| Formula | Space group | Method | Result |
|---|---|---|---|
| ordered CuTe₀.₅Se₁.₅ | Cc, #9 | r2SCAN shifted to the HSE06 gap | n∞ 3.63; high-frequency dielectric constant 13.2; 589 nm refractive index 4.19; birefringence in the long-wavelength limit 0.386; birefringence at a wavelength of 589 nm 0.578; direct-transition absorption onset at α = 1 × 10⁴ cm⁻¹ 1.50 eV |
| HfTiRh2Sb2 | Pm | r2SCAN shifted to the HSE06 gap | n∞ 3.88; high-frequency dielectric constant 15.1; 589 nm refractive index 5.07; birefringence in the long-wavelength limit 0.012; birefringence at a wavelength of 589 nm 0.062; direct-transition absorption onset at α = 1 × 10⁴ cm⁻¹ 1.97 eV |
| Nb₃Cl₇ | Cmce, #64 | r2SCAN shifted to the HSE06 gap | n∞ 2.73; high-frequency dielectric constant 7.45; 589 nm refractive index 2.09; birefringence in the long-wavelength limit 0.090; birefringence at a wavelength of 589 nm 0.188; direct-transition absorption onset at α = 1 × 10⁴ cm⁻¹ 1.46 eV |
| NaCd₂GaTe₄ | I4̄2m, #121 | r2SCAN+rVV10 shifted to the HSE06 gap | n∞ 2.60; high-frequency dielectric constant 6.75; 589 nm refractive index 3.00; birefringence in the long-wavelength limit 0.021; birefringence at a wavelength of 589 nm 0.053; direct-transition absorption onset at α = 1 × 10⁴ cm⁻¹ 1.97 eV |
| C9H10N4O | P-1 | r2SCAN+rVV10 shifted to the HSE06 gap | n∞ 1.77; high-frequency dielectric constant 3.12; 589 nm refractive index 1.82; birefringence in the long-wavelength limit 0.501; birefringence at a wavelength of 589 nm 0.571; νd 21 |
| Na₂Co₂(C₂O₄)₃·2H₂O | P2₁/c, #14 | r2SCAN+U+rVV10 shifted to the HSE06 gap | n∞ 1.61; high-frequency dielectric constant 2.59; 589 nm refractive index 1.63; birefringence in the long-wavelength limit 0.155; birefringence at a wavelength of 589 nm 0.168; νd 40 |
| KTcBrCl₆ | C2, #5 | r2SCAN+rVV10 shifted to the HSE06 gap | n∞ 1.95; high-frequency dielectric constant 3.80; 589 nm refractive index 2.06; birefringence in the long-wavelength limit 0.443; birefringence at a wavelength of 589 nm 0.548; νd 10 |
| ordered Rb₀.₅K₀.₅Se₀.₅S₀.₅ | P3m1, #156 | r2SCAN+rVV10 shifted to the HSE06 gap | n∞ 1.85; high-frequency dielectric constant 3.41; 589 nm refractive index 1.91; birefringence in the long-wavelength limit 0.301; birefringence at a wavelength of 589 nm 0.343; direct-transition absorption onset at α = 1 × 10⁴ cm⁻¹ 2.61 eV |
| C₉H₆FeO₈ | P1̄, #2 | r2SCAN+rVV10 shifted to the HSE06 gap | n∞ 1.74; high-frequency dielectric constant 3.03; 589 nm refractive index 1.78; birefringence in the long-wavelength limit 0.114; birefringence at a wavelength of 589 nm 0.126; νd 26 |
| Ni(H2PO4)2·2H2O | P21/c | r2SCAN+U+rVV10 shifted to the HSE06 gap | n∞ 1.58; high-frequency dielectric constant 2.50; 589 nm refractive index 1.59; birefringence in the long-wavelength limit 0.048; birefringence at a wavelength of 589 nm 0.050; νd 79 |
| Sc₃SeBr₄Cl₃ | P3m1, #156 | r2SCAN+rVV10 shifted to the HSE06 gap | n∞ 2.04; high-frequency dielectric constant 4.17; 589 nm refractive index 2.13; birefringence in the long-wavelength limit 0.091; birefringence at a wavelength of 589 nm 0.116; νd 15 |
| Na₃FeO₃ | Cc, #9 | r2SCAN+U shifted to the HSE06 gap | n∞ 1.73; high-frequency dielectric constant 2.98; 589 nm refractive index 1.78; birefringence in the long-wavelength limit 0.021; birefringence at a wavelength of 589 nm 0.024; νd 20 |
| UNpO₄ | R3̄m, #166 | r2SCAN+U shifted to the HSE06 gap | n∞ 2.41; high-frequency dielectric constant 5.81; 589 nm refractive index 3.09; birefringence in the long-wavelength limit 0.099; birefringence at a wavelength of 589 nm 0.815; direct-transition absorption onset at α = 1 × 10⁴ cm⁻¹ 1.89 eV |
| Mg₂MnNbO₆ | P1, #1 | r2SCAN+U shifted to the HSE06 gap | n∞ 2.11; high-frequency dielectric constant 4.43; 589 nm refractive index 2.18; birefringence in the long-wavelength limit 0.141; birefringence at a wavelength of 589 nm 0.170; νd 16 |
| C₁₁H₇ClFN₃O | Cc, #9 | r2SCAN+rVV10 shifted to the HSE06 gap | n∞ 1.84; high-frequency dielectric constant 3.37; 589 nm refractive index 1.91; birefringence in the long-wavelength limit 0.358; birefringence at a wavelength of 589 nm 0.407; νd 13 |
| Li₂(OH)I | Pnma, #62 | r2SCAN shifted to the HSE06 gap + spin-orbit coupling | n∞ 1.68; high-frequency dielectric constant 2.81; 589 nm refractive index 1.71; birefringence in the long-wavelength limit 0.050; birefringence at a wavelength of 589 nm 0.053; νd 31 |
| EuPdF₆ | R3̄, #148 | r2SCAN shifted to the HSE06 gap | n∞ 2.05; high-frequency dielectric constant 4.19; 589 nm refractive index 2.87; birefringence in the long-wavelength limit 0.903; birefringence at a wavelength of 589 nm 2.487; direct-transition absorption onset at α = 1 × 10⁴ cm⁻¹ 2.34 eV |
| Rb₂Al₂P₂O | C2/m, #12 | r2SCAN shifted to the HSE06 gap | n∞ 2.24; high-frequency dielectric constant 5.01; 589 nm refractive index 2.37; birefringence in the long-wavelength limit 0.295; birefringence at a wavelength of 589 nm 0.389; νd 13 |
| CsHI | Immm, #71 | r2SCAN shifted to the HSE06 gap + spin-orbit coupling | n∞ 1.66; high-frequency dielectric constant 2.76; 589 nm refractive index 1.70; birefringence in the long-wavelength limit 0.034; birefringence at a wavelength of 589 nm 0.035; νd 26 |
| C₁₂H₁₂N₆O₂ | P2₁/c, #14 | r2SCAN+rVV10 shifted to the HSE06 gap | n∞ 1.83; high-frequency dielectric constant 3.35; 589 nm refractive index 1.90; birefringence in the long-wavelength limit 0.406; birefringence at a wavelength of 589 nm 0.489; νd 15 |
| Er(SeO₃)F | P2₁/c, #14 | r2SCAN shifted to the HSE06 gap | n∞ 1.85; high-frequency dielectric constant 3.42; 589 nm refractive index 1.88; birefringence in the long-wavelength limit 0.154; birefringence at a wavelength of 589 nm 0.163; νd 45 |
| Y₂CoTiO₆ | P2₁/c, #14 | r2SCAN+U shifted to the HSE06 gap | n∞ 2.15; high-frequency dielectric constant 4.61; 589 nm refractive index 2.21; birefringence in the long-wavelength limit 0.059; birefringence at a wavelength of 589 nm 0.070; νd 25 |
| LaNpF₆ | Imm2, #44 | r2SCAN shifted to the HSE06 gap | n∞ 1.65; high-frequency dielectric constant 2.72; 589 nm refractive index 1.66; birefringence in the long-wavelength limit 0.010; birefringence at a wavelength of 589 nm 0.011; νd 67 |
| Na₃TlIn₂Br₆ | C2/m, #12 | r2SCAN+rVV10 shifted to the HSE06 gap | n∞ 2.03; high-frequency dielectric constant 4.12; 589 nm refractive index 2.12; birefringence in the long-wavelength limit 0.070; birefringence at a wavelength of 589 nm 0.076; νd 14 |
| TiPN₃ | C2/c, #15 | r2SCAN shifted to the HSE06 gap | n∞ 2.87; high-frequency dielectric constant 8.26; 589 nm refractive index 3.29; birefringence in the long-wavelength limit 0.258; birefringence at a wavelength of 589 nm 0.395; direct-transition absorption onset at α = 1 × 10⁴ cm⁻¹ 2.35 eV |
| CoP2O7 | P-1 | r2SCAN+U shifted to the HSE06 gap | n∞ 2.17; high-frequency dielectric constant 4.72; 589 nm refractive index 2.49; birefringence in the long-wavelength limit 0.209; birefringence at a wavelength of 589 nm 0.348; direct-transition absorption onset at α = 1 × 10⁴ cm⁻¹ 2.38 eV |
| Sr₂Ni(PO₄)₂ | P2₁/c, #14 | r2SCAN+U shifted to the HSE06 gap | n∞ 1.65; high-frequency dielectric constant 2.73; 589 nm refractive index 1.67; birefringence in the long-wavelength limit 0.012; birefringence at a wavelength of 589 nm 0.013; νd 69 |
| SmTeI | Pmmn, #59 | r2SCAN+rVV10 shifted to the HSE06 gap | n∞ 2.50; high-frequency dielectric constant 6.25; 589 nm refractive index 2.81; birefringence in the long-wavelength limit 0.246; birefringence at a wavelength of 589 nm 0.459; direct-transition absorption onset at α = 1 × 10⁴ cm⁻¹ 2.71 eV |
| CuMn2O6 | P-31m | r2SCAN+U+rVV10 shifted to the HSE06 gap | n∞ 3.00; high-frequency dielectric constant 9.03; 589 nm refractive index 3.46; birefringence in the long-wavelength limit 0.782; birefringence at a wavelength of 589 nm 1.433; direct-transition absorption onset at α = 1 × 10⁴ cm⁻¹ 1.41 eV |
| C4H8Cl3MnN | Cmc21 | r2SCAN+rVV10 shifted to the HSE06 gap | n∞ 1.68; high-frequency dielectric constant 2.81; 589 nm refractive index 1.70; birefringence in the long-wavelength limit 0.110; birefringence at a wavelength of 589 nm 0.119; νd 49 |
| C₇H₅N₅ | P2₁/m, #11 | r2SCAN+rVV10 shifted to the HSE06 gap | n∞ 1.84; high-frequency dielectric constant 3.38; 589 nm refractive index 1.90; birefringence in the long-wavelength limit 0.638; birefringence at a wavelength of 589 nm 0.725; νd 18 |
| Na₂SiSe₄ | C2/m, #12 | r2SCAN+rVV10 shifted to the HSE06 gap | n∞ 2.37; high-frequency dielectric constant 5.61; 589 nm refractive index 2.72; birefringence in the long-wavelength limit 0.554; birefringence at a wavelength of 589 nm 0.950; direct-transition absorption onset at α = 1 × 10⁴ cm⁻¹ 2.18 eV |